Computed values

We ran HSE06 on wurtz-kesterite Ag2ZnSiS4 (+1.5% uniaxial strain along [010]) and found that its conduction-band effective mass is 0.23 m_e. We ran PBEsol on ordered MnRu2Si0.5Ge0.5 (P4/mmm) (on the lattice of Mn2Co4SiGe) and found that its elastic tensor component C13 is 401.0 GPa, its elastic tensor component C33 is 667.5 GPa, its elastic tensor component C44 is 262.1 GPa, its largest on-site spin moment is 2.719 Bohr magnetons, its ν (Hill average) is 0.320 and its longitudinal acoustic velocity (polycrystalline average) is 8.082 km/s. When YPd5S (P4/mmm) is calculated with HSE06, the computed VBM–CBM gap is 0.00 eV. We ran BEEF-vdW on Ti2TaIr (P4/mmm) and found that its near-Fermi-level density of states (DOS, window half-width ≈ 0.2 eV) is 0.915 states/eV per atom, its mean magnitude of the group velocity on the Fermi surface is 3.541 10⁵ m/s and its energy per atom referenced to the Ama2 structure is 45.21 meV/atom. We ran r2SCAN+D3(BJ) on C5H5BrNO4Re (P-1) (at 1 GPa) (remark: without LO-TO splitting) and found that its ω_max(Γ) is 3362 cm^-1. When Rh8CuNi (P4/mmm) (at 4 GPa) is calculated with r2SCAN, the near-Fermi-level density of states (DOS, window half-width ≈ 0.2 eV) is 1.290 states/eV per atom. When Ti6MoWFe4 (I4/mmm) is calculated with r2SCAN, the unit-cell edge length a is 4.230 Å, the lattice parameter c is 18.51 Å, the volumetric mass density is 7.927 g/cm^3 and the mean NN distance is 2.594 Å. We ran r2SCAN on Ga3S4 (C2/m) (remark: doubtful) and found that its β (conventional cell) is 112.6 deg. We ran WC on Ta2CrFe (Fm-3m) and found that its near-Fermi-level density of states (DOS, window half-width ≈ 0.4 eV) is 0.677 states/eV per atom. When Sr4ZnCdSi4O2S12 (P-4) is calculated with HSE06, the computed VBM–CBM gap is 4.37 eV. We ran PBEsol on Mn2Fe3Co2 (Cm) (+3.6% shear strain between [010] and [001]) and found that its near-Fermi-level density of states (DOS, window half-width ≈ 0.2 eV) is 1.504 states/eV per atom, its spin polarization P close to the Fermi level is 13.23 %, its largest on-site spin moment is 2.259 Bohr magnetons, its elastic strain energy is 3.615 meV/atom and its σ_shear is 2.977 GPa. We ran LDA on ordered Hg0.5Zn0.5Te (P63mc) and found that its formation energy per atom is -0.26 eV per atom.